Computed values

With r2SCAN, we obtain for B30 Ba6 Na23 in Pmmm a net moment of 0.00 μB/atom.
With r2SCAN, we obtain for Ca1 F6 Pb2 in P-3m1 a static permittivity of 18.8.